DFT results

Calculations on Cd at the Al position (Cd<sub>Al</sub>) (site 2 of 3) in Al<sub>3</sub>AsGa<sub>5</sub>Sb<sub>7</sub> [Pmm2, no. 25] (1 out of 6) with HSE06 yield a calculated widest band gap in the vicinity of the Fermi level of 0.601 eV and a calculated energy gap between occupied and unoccupied states of 0.000 eV.